| Crystal | Space group | Case | Functional | Remark | Result |
|---|---|---|---|---|---|
| NbNiAs | Pnma | r2SCAN structure, axes b < a < c | LAK | - | mean Fermi velocity 4.39 ×10⁵ m/s |
| reaction Rh(cyclo[CH2CHCHCHCHCH])(EtCp)* → Rh(EtCp)* + cyclo[CH2CHCHCHCHCH]* on Rh(111) | - | - | r2SCAN+rVV10//rev-vdW-DF2 | this method puts whole depositions too far uphill; the slab's lower magnetic state isn't used | reaction energy (each species adsorbed separately) -0.43 eV |
| a-HfO2 with an OH site density of 6.7 sites/nm² | - | N,N-dimethylaniline adsorbed, 1.19 nm² supercell, gas pressure 10 Pa | transition-state theory on r2SCAN+rVV10 | not checked against measurements; one patch of a glass that a learned potential made | log10 of the equilibrium fractional coverage by the intact molecule, ignoring reactions (250 °C) -3.7 |
| the gas-phase dissociation MoCl5(NHtBu) → MoCl5 + NHtBu | - | - | ωB97M-V//ωB97X-D3(BJ) | not checked against measurements; the neutral has a lower form | bond dissociation energy at 0 K 1.18 eV |
| a-InGaZnO (In:Ga:Zn = 4:2:3) | - | O atom (bonded to 1 In and 2 Ga; 2.94 Å from the defect) at interstitial H (charge -1; as H on metal; nearest metals Zn at 1.7 Å, In at 2.0 Å, Zn at 2.4 Å, Ga at 3.2 Å and In at 3.2 Å) | DFT (r2SCAN) | not checked against measurements; a learned potential made the glass; usually not the lowest form at this charge; without the cell's charged background, about 0.2 eV higher per unit of positive charge; with the core hole its sign may differ | initial-state O 1s binding-energy shift (relative to its element's mean in the defect-free film) 0.27 eV; initial-state O 1s binding-energy shift (relative to the same atom without the defect) -0.11 eV |
| CuAu-I ordered InGaAs2 | P-4m2 | Si on Ga's site next to interstitial H, In and Ga in alternate (001) planes (the real alloy is mostly random), charge 0, Cs symmetry, local vibrational mode: the 4th highest of 5 | DFT (r2SCAN) | - | isotope shift of the harmonic wavenumber (³⁰Si in place of ²⁸Si at the defect's Si) -10.3 cm-1 |
| rock-salt MgO | - | magnesium-site vacancy adjacent to oxygen-site nitrogen (V_Mg–N_O), ground-state configuration in each charge state | hybrid DFT (HSE06) | not checked against measurements | relaxation volume (charge +1, Fermi level at the valence band top) 7.9 Å³; relaxation volume (charge +1, Fermi level at the conduction band bottom) 18.2 Å³ |
| gas-phase DEA channel Sb(OH)3 + e⁻ → Sb(OH)2 + OH⁻ | - | - | ωB97M-V//ωB97X-D3(BJ) | not checked against measurements | thermochemical threshold energy at 0 K 2.11 eV |
| gas-phase conversion of TaI5 to Ta(SiHCl2)I4 via silylation by SiH2Cl2 with release of HI | - | - | PBE0-D3(BJ)//ωB97X-D3(BJ) | not checked against measurements | activation enthalpy at 298 K (from separated reactants, singlet path) 86.2 kJ/mol |
| bare ruthenium(0001) | - | reaction Si(OH)(OtBu)3 → Si(OH)(OtBu)2* + OtBu* (Si(OH)(OtBu)3 = tris(tert-butoxy)(hydroxy)silane), 1.01 nm² supercell, gas pressure 10 Pa | transition-state theory on r2SCAN+rVV10 | this method missed its lab check on sticking probabilities; crowded by its periodic images; the product can fall back, so it assumes a further step that takes 1 s | log10 of the net rate per site in s⁻¹, ignoring competing reactions (150 °C) 4.2; log10 of the net rate per site in s⁻¹, ignoring competing reactions (250 °C) 4.2; log10 of the net rate per site in s⁻¹, ignoring competing reactions (350 °C) 4.1; log10 of the net rate per site in s⁻¹, ignoring competing reactions (450 °C) 2.4 |
| monoclinic InGaZnO4 | P2/m, monoclinic | oxygen-site nitrogen adjacent to zinc-site lithium (N_O–Li_Zn), Ga and Zn ordered in rows, charge +1, spin 1/2, on the O site with 2 Ga and 2 Zn at a mean 2.03 Å, about C1 symmetry, nucleus: Zn with 4 O at 1.95 to 2.21 Å, 2.34 Å from the atom with the most spin | hybrid DFT (HSE06) | this charge is never the stable one; the isotropic part lacks core polarization | principal ⁶⁷Zn hyperfine value (smallest in size) 4.07 MHz; principal ⁶⁷Zn hyperfine value (middle in size) 7.15 MHz; principal ⁶⁷Zn hyperfine value (largest in size) 16.6 MHz |
| gas-phase reaction Sb(OH)2 → Sb(OH) + OH | - | - | a collision-limit estimate on PBE0-D3(BJ) | not checked against measurements | log10 of an upper bound on the high-pressure rate constant in s⁻¹ (200 °C) -19.2; log10 of an upper bound on the high-pressure rate constant in s⁻¹ (300 °C) -12.9; log10 of an upper bound on the high-pressure rate constant in s⁻¹ (400 °C) -8.5 |
| (110) face of bare tungsten | - | ordered monolayer of the carboxylic acid C9H18O2 (R-COOH → RCOO* + ½ H2, R = octyl), Γ = 3.54 molecules nm⁻², 1/cell | BEEF-vdW on rev-vdW-DF2 geometries | not checked against measurements; a carboxylate has bent over, and binds through its carbon too | reaction energy per molecule (from the uncoated surface and the gas, negative if favourable) -2.21 eV |
| TiN (100), bare | - | reaction [C4H7O]* + Mo(NtBu)2(NMe2)2 → NMe2* + [C4H7O]Mo(NtBu)2(NMe2)* (Mo(NtBu)2(NMe2)2 = bis(tert-butylimido)bis(dimethylamido)molybdenum) at a full inhibitor layer of butanal (bound by butanal → C4H7O* + ½ H2; 5.6 per nm²), less one molecule per cell,, 1.78 nm² supercell | r2SCAN+rVV10 | not checked against measurements; a product has no bond to the surface, and might desorb; other bonds change too | reaction energy (from the separated reactants to the adsorbed products) -0.17 eV |
| threefold-coordinated Si with two O and one Si neighbours and an unpaired dangling bond, near the SiO2/Si(001) interface (model 2) | - | d_int = 0.9 Å (in a-SiO2, from interface #1) | hybrid DFT (HSE06) | one site in one model; one charge is only metastable; a nearby site is lower; a lower state of another sort isn't counted; this method missed its lab check | transition level above valence band of Si (0/-1) 1.31 eV; transition level below conduction band of Si (0/-1) -0.19 eV; transition level above valence band of amorphous SiO2 (0/-1) 5.08 eV; transition level below conduction band of amorphous SiO2 (0/-1) 2.40 eV |
| diamond cubic Si | Fd-3m | interstitial N next to interstitial O, in its lowest form at each charge | DFT (r2SCAN) | - | relaxation volume (charge +1, Fermi level at the valence band top) 13.3 Å³; relaxation volume (charge +1, Fermi level at the conduction band bottom) 10.5 Å³; slope of the formation energy with tensile biaxial strain in the (001) plane (charge +1, Fermi level at the valence band top, minimum over orientations) -196 meV/%; slope of the formation energy with tensile biaxial strain in the (001) plane (charge +1, Fermi level at the valence band top, maximum over orientations) 87 meV/%; slope of the formation energy with tensile strain under uniaxial stress along [110] (charge +1, Fermi level at the valence band top, minimum over orientations) -141 meV/%; slope of the formation energy with tensile strain under uniaxial stress along [110] (charge +1, Fermi level at the valence band top, maximum over orientations) 90 meV/% |
| Pb-doped, O-deficient tetragonal ZrO2 (P42/nmc) with Pb on 6.25% of cation sites and compensating vacancies on 3.12% of O sites | - | fully relaxed, single Zr30Pb2O62 SQS | r2SCAN+rVV10 | this method missed its lab check | mean static permittivity (at fixed strain) 36.8; lowest principal static permittivity (at fixed strain) 32.1; middle principal static permittivity (at fixed strain) 33.3; highest principal static permittivity (at fixed strain) 45.0 |
| anatase TiO2 with 1 In for Ti and 1 V for Ti in 8 formula units | - | lowest arrangement found, stress-free, space group Cmm2 | r2SCAN+rVV10 | not checked against measurements | mean bond length of Ti 1.939 Å; effective coordination number of Ti 5.8; mean bond length of In 2.144 Å; effective coordination number of In 5.8; mean bond length of V 1.798 Å; effective coordination number of V 4.9 |
| gas-phase reaction Al(CH3CH(CH2)CH3)2(N(CH3)2) → Al(CH3CH(CH2)CH2)(CH3CH(CH2)CH3) + HN(CH3)2 | - | - | PBE0-D3(BJ) | - | magnitude of the transition state's imaginary frequency 1448 cm-1; C-H distance in the transition state (breaking bond) 1.476 Å; Al-N distance in the transition state (breaking bond) 1.933 Å; N-H distance in the transition state (forming bond) 1.31 Å |
| clean (110) surface of molybdenum | - | C atom (in C6H5S; bonded to 2 C and S, and to Mo of the surface) of reacted PhSH (split into C6H5S (on Mo) and H (on Mo)), θ = 0.89 nm⁻² | PBEsol ΔSCF on r2SCAN+rVV10 geometries | not checked against measurements; other products may be lower | core-level C 1s binding-energy shift (relative to C bonded to 2 C and S in gaseous PhSH, after adding the adsorbate-free surface's work function) -1.88 eV |
| elementary step IrF6* + Si* → IrF5* + SiF* on Ir(211) | - | - | RPBE//rev-vdW-DF2 | - | activation barrier from the separately adsorbed reactants 0.50 eV |
| one Fe atom on free-standing pristine monolayer InSe | - | where it lands, in a periodic sheet of 64 atoms | HSE06+rVV10 on r2SCAN+rVV10 geometries | the spin state depends on the k-mesh | highest filled level relative to the vacuum (on the atom's side) -4.28 eV; lowest empty level relative to the vacuum (on the atom's side) -4.08 eV |
| β-Si3N4(0001) with NH2 and NH coverages of 6.0 and 6.0 nm⁻² | - | etch step (*N)2(*NH)SnF + H2O(g) → (*N)2SnF(OH)···*NH2 (H2O adding across the Sn-N back bond (to *NH); Sn in place of the reacting Si atom), 1.50 nm² surface cell | transition-state theory on r2SCAN+rVV10 | this method missed its lab check on barriers | log10 of the rate of crossing the barrier in s⁻¹ (from the gas at 1 Torr, per free site, 25 °C) 1.9; log10 of the rate of crossing the barrier in s⁻¹ (from the gas at 1 Torr, per free site, 250 °C) 1.7; log10 of the rate of crossing the barrier in s⁻¹ (from the gas at 1 Torr, per free site, 600 °C) 1.7; log10 of the rate constant of crossing the barrier in s⁻¹ (from the adsorbed state, 25 °C) 5.0; log10 of the rate constant of crossing the barrier in s⁻¹ (from the adsorbed state, 250 °C) 8.6; log10 of the rate constant of crossing the barrier in s⁻¹ (from the adsorbed state, 600 °C) 10.5 |
| aqueous cleavage of the Si-C bond of Si(OH)3-CH2NH2 (a cluster model of a low-k film, as made or after a plasma) by water | - | 3 additional explicit water molecules, pure water, associative mechanism | ωB97M-V/SMD//B3LYP-D4 | this method missed its lab check; the change with temperature is unreliable | Gibbs energy barrier at 80 °C (largest rise from the reactants or any minimum reached first) 110.2 kJ/mol; log10 of the Eyring rate per bond in s⁻¹ (80 °C, in pure water) -3.4; Gibbs energy barrier at 160 °C (largest rise from the reactants or any minimum reached first) 124.0 kJ/mol; log10 of the Eyring rate per bond in s⁻¹ (160 °C, in pure water) -2.0 |